According to DD-RSH-CAM, bromoform (CHBr3) (P6_3, #173) (under 4.5 GPa) has a theoretical smallest valence-to-conduction band gap at the same k-point of 5.918 eV. At the HSE06+D3 level, Sn2PtS3Se3 (P3m1) (+1% uniaxial strain along [1-100]) shows a theoretical smallest valence-to-conduction band gap at the same k-point of 1.949 eV, a ΔE vs. the undeformed cell of 0.887 meV atom⁻¹ and a σ_uniaxial (tensile > 0) of 1.253 GPa. At the HSE06 hybrid DFT level, Rb2NaSbO4 (I-4) shows a theoretical smallest valence-to-conduction band gap at the same k-point of 4.439 eV. At the DFT-LDA level, Pb2BiNbO6 (R3, #146) shows a theoretical smallest valence-to-conduction band gap at the same k-point of 2.444 eV. According to evGW0@r²SCAN, ordered AlP0.5As0.5 (R3m, #160) (-2.4% biaxial strain parallel to (10-10), zero out-of-plane strain) has a theoretical smallest valence-to-conduction band gap at the same k-point of 2.998 eV. According to r²SCAN0+SOC, AuTaF6 (P4_2/mcm, #132) has a theoretical smallest valence-to-conduction band gap at the same k-point of 4.261 eV. According to DD-r²SCANH, carbon disulfide (CS2) (C2/c, #15) has a theoretical smallest valence-to-conduction band gap at the same k-point of 4.969 eV. According to WC, Na2ZnSnCl6 (R3, #146) (cell parameters taken from Na2CdSnCl6) has a theoretical smallest valence-to-conduction band gap at the same k-point of 3.075 eV.